Simulation summary

tetragonal copper gallium diselenide (I-42m) by r2SCAN meta-GGA -> largest normal-mode wavenumber at the simulation cell's Brillouin-zone center 318.6 cm-1
triclinic SnIn2Te5 (P1) by GGA-PBEsol -> largest normal-mode wavenumber at the simulation cell's Brillouin-zone center 178.4 cm-1